(001) SrTiO3/CaTiO3 perovskite SL, period of 1 + 1 cation planes, relaxed to zero stress by HSE06 on r²SCAN+rVV10 geometries (remark: not checked against measurements) → energy relative to 0.5 perovskite SrTiO3 + 0.5 perovskite CaTiO3 60.1 meV per formula unit